Computed values

formula & space group & system & theory & result \\
\hline
NpAsTe & P4/nmm & (100)-oriented surface, d$_{slab}$ = 4.1 Å & GGA-PBEsol & average nearest-neighbor distance 2.809 angstrom; vertical distance between the film's topmost and bottommost nuclei 3.672 angstrom; min. internuclear distance 2.536 angstrom \\
Cu$_2$GeSSe$_2$ & Imm2 & (100)-oriented surface, d$_{slab}$ = 11.7 Å & GGA-PBEsol & average nearest-neighbor distance 2.279 angstrom; vertical distance between the film's topmost and bottommost nuclei 10.07 angstrom; min. internuclear distance 2.199 angstrom \\
CuClI & C2/m & nanosheet, layer count 1 & r2SCAN+D3(BJ) & average nearest-neighbor distance 2.402 angstrom; separation of the outermost nuclei along the surface normal 3.580 angstrom; unit-cell parameter a 3.430 angstrom; b-axis lattice constant 7.192 angstrom \\
Ti4PdS8 & I-4m2 & (001) surface, 9.9 Å film & r²SCAN & average nearest-neighbor distance 2.353 angstrom; vertical distance between the film's topmost and bottommost nuclei 7.993 angstrom; min. internuclear distance 2.262 angstrom \\
La5CS4 & I4/m & (110) surface, 19.3 Å film & r²SCAN & average nearest-neighbor distance 2.775 angstrom; vertical distance between the film's topmost and bottommost nuclei 18.15 angstrom; min. internuclear distance 2.424 angstrom \\
Ca3Pd2Ag & P4/mmm & (110) surface, 7.5 Å film & r²SCAN & average nearest-neighbor distance 2.973 angstrom; vertical distance between the film's topmost and bottommost nuclei 5.165 angstrom; min. internuclear distance 2.836 angstrom \\
TiRh2Si & I4/mmm & (100) surface, 7.8 Å film & r²SCAN & average nearest-neighbor distance 2.524 angstrom; vertical distance between the film's topmost and bottommost nuclei 6.256 angstrom; min. internuclear distance 2.507 angstrom \\
Ti$_3$MoCo$_2$Si$_3$ (titanium molybdenum cobalt silicide) & Amm2 & (010)-oriented surface, d$_{slab}$ = 21.5 Å & r²SCAN & average nearest-neighbor distance 2.406 angstrom; vertical distance between the film's topmost and bottommost nuclei 20.25 angstrom; min. internuclear distance 2.242 angstrom \\
Y-Ni-Al compound YNiAl$_3$ & Pnma & (001)-oriented surface, d$_{slab}$ = 5.3 Å & r²SCAN & average nearest-neighbor distance 2.464 angstrom; vertical distance between the film's topmost and bottommost nuclei 4.583 angstrom; min. internuclear distance 2.295 angstrom \\
Ba-Ir-Sn compound BaIr$_2$Sn$_2$ & Fddd & (010)-oriented surface, d$_{slab}$ = 11.5 Å & r²SCAN & average nearest-neighbor distance 2.750 angstrom; vertical distance between the film's topmost and bottommost nuclei 10.18 angstrom; min. internuclear distance 2.559 angstrom \\
baddeleyite-type titanium dioxide & P2$_1$/c & (010)-oriented surface, d$_{slab}$ = 7.3 Å & GGA-PBEsol & average nearest-neighbor distance 1.837 angstrom; vertical distance between the film's topmost and bottommost nuclei 6.966 angstrom; min. internuclear distance 1.807 angstrom \\
BaPb$_2$C$_2$O$_6$F$_2$ & R-3m & nanosheet, 2 ML & r2SCAN+rVV10 & average nearest-neighbor distance 1.683 angstrom; separation of the outermost nuclei along the surface normal 13.28 angstrom; average layer-to-layer distance 7.770 angstrom \\